First-principles data

NbMo in P4/mmm, 3 + 3 superlattice | MACE-MPA-0 (machine-learned potential) | formation energy: -0.06 eV/atom